Within PBEsol on HSE06 geometries, the Os_Ti defect in rutile TiO2 (charge -1, spin 1/2, about C2h symmetry) is found to have a sum of O atomic spin populations of 0.29 electrons, a sum of Os atomic spin populations of 0.67 electrons and a sum of Ti atomic spin populations of 0.05 electrons. Within HSE06, Y on Zr's site in ZrSiO4 (I41/amd) (charge +1, spin 1, about C1 symmetry) is found to have a sum of O atomic spin populations of 2.07 electrons, a sum of Si atomic spin populations of -0.03 electrons, a sum of Y atomic spin populations of 0.00 electrons and a sum of Zr atomic spin populations of -0.04 electrons. Within PBEsol on HSE06 geometries, the Os_Ti defect in tetragonal TiSrO3 (charge -1, spin 1/2, about C4h symmetry) (remark: some of the distortion may be the host's own) is found to have a sum of O atomic spin populations of 0.34 electrons, a sum of Os atomic spin populations of 0.63 electrons, a sum of Sr atomic spin populations of 0.01 electrons and a sum of Ti atomic spin populations of 0.03 electrons. The S_O–Sn_Si center in α-quartz SiO2 (P3_221, #154) (charge -1, spin 1/2, about C1 symmetry) was studied in DD-PBE0 on HSE06 geometries, where its sum of O atomic spin populations equals 0.30 electrons, its sum of S atomic spin populations equals 0.28 electrons, its sum of Si atomic spin populations equals 0.01 electrons and its sum of Sn atomic spin populations equals 0.41 electrons. The Ru_Zr defect in m-ZrO2 (charge -1, spin 1/2, about C1 symmetry) was studied in HSE06, where its sum of O atomic spin populations equals 0.12 electrons, its sum of Ru atomic spin populations equals 0.87 electrons and its sum of Zr atomic spin populations equals 0.01 electrons. The Zn_Y defect in bixbyite Y2O3 (charge +1, spin 1, on the Y site with 6 O at a mean 2.28 Å, about C2 symmetry) was studied in PBEsol on HSE06 geometries (remark: a lower, rearranged state exists), where its sum of O atomic spin populations equals 2.04 electrons, its sum of Y atomic spin populations equals -0.04 electrons and its sum of Zn atomic spin populations equals 0.01 electrons.